Calculated properties

HSE06 ΔSCF on r²SCAN geometries gives a metal with a share of the trapped electrons at an O vacancy holding one H (charge -1; with two electrons trapped on metals) in amorphous InGaZnO4 (cooled at 270 K/ps) (remark: not checked against measurements; a learned potential made the glass; most sites may ionize in a larger cell; some sites aren't minima in HSE06; most sites include a lasting rearrangement of the glass; most sites are probably less stable than at charge +1) an In 3d binding energy shift scatter (1σ, 25 sites where the selected atom is In) of 0.43 eV.

r²SCAN ΔSCF gives a metal with a share of the trapped electrons at interstitial H (charge -1; with two electrons trapped on metals) in amorphous InGaZnO_x (In/Ga/Zn molar ratio 4/2/3) (remark: not checked against measurements; a learned potential made the glass; most sites may ionize in a larger cell; some sites include a lasting rearrangement of the glass; most sites are probably less stable than at charge +1) an In 3d binding energy shift scatter (1σ, 28 sites where the selected atom is In) of 0.28 eV and a Zn 2p binding energy shift scatter (1σ, 5 sites where the selected atom is Zn) of 0.30 eV.

LAK ΔSCF on r²SCAN geometries gives a metal with a share of the trapped electrons at interstitial H (charge -1; with two electrons trapped on metals) in amorphous InGaZnO_x (In/Ga/Zn molar ratio 5/1/3) (remark: not checked against measurements; a learned potential made the glass; most sites may ionize in a larger cell; some sites aren't minima in HSE06; most sites include a lasting rearrangement of the glass; most sites are probably less stable than at charge +1) an In 3d binding energy shift scatter (1σ, 21 sites where the selected atom is In) of 0.25 eV.